{"formula": "Li2KSb", "sg": "Amm2, #38", "xc": "PBEsol", "remark": "doubtful: the cell's symmetry or starting geometry may have kept it from a lower structure", "average of the 2 shortest interatomic distances from the K site [Å]": 3.024}